Compound; Case; Functional; Remark; Ground-state partial charge on Y from Bader analysis [e]; Final-state partial charge on Y from Bader analysis, including the charge of the core hole [e]
bare (111) slab of bixbyite-phase Y2O3; "surface Y atom (bonded to 5 O, and to C of the adsorbate; 0.9 Å below the adsorbate-free surface's top heavy atom) beside reacted SiMe3Cl (split into C3H9Si (on O and Y) and Cl (on Y)), coverage 0.52 per nm²"; r2SCAN on r2SCAN+rVV10 geometries; other products may be lower; 2.17; 2.48